Simulation summary

[DFT (r2SCAN)] Ba2Cu3Si in P6/mmm, hexagonal: theoretical density = 5.45 g cm⁻³, ΔE vs. competing phases = 115 meV atom⁻¹, cohesive energy per atom = 3.51 eV per atom, N(E_F) = 0.53 per eV per atom